Simulation summary

compound; system; theory; remark; result
Co diffusion in Cu (bulk); -; rev-vdW-DF2; the same calculation in r2SCAN missed its lab check; "substitutional Co energy relative to the most stable Co site there 0.00 eV; energy of the Co–vacancy pair on the Cu lattice sites above the Co ground-state configuration there 1.11 eV"
Co diffusion along the coincidence interface of Cu(111) with N-terminated wurtzite AlN(000-1); near-coincidence 13:9 cell, rotated through 13.9°, AlN layer under -2.2% and -2.2% in-plane strain; r²SCAN; "this method missed its lab check; an idealized interface; the cell's two interfaces act on each other across the thin layer"; "substitutional Co energy relative to the most stable Co site there 0.00 eV; energy of the Co–vacancy pair on the Cu lattice sites above the Co ground-state configuration there 0.50 eV; relative energy of the Co interstitial or interstitialcy, referenced to the most stable Co state there 0.06 eV"